Task: estimate the HISS result for Rh<sub>3</sub>Cu<sub>7</sub>(110) surface (C2/m) (14.1-Å-thick slab) (remark: doubtful: it includes the strain energy of another functional's geometry).
Answer: specific surface energy 1.8 J/m2

Q: What does MACE-MPA-0 (machine-learned potential) give for Zr<sub>3</sub>RhNi<sub>2</sub>Ga<sub>3</sub>(10-10) surface (P-62m) (12.0-Å-thick slab)?
A: The specific surface energy is 1.9 J/m2.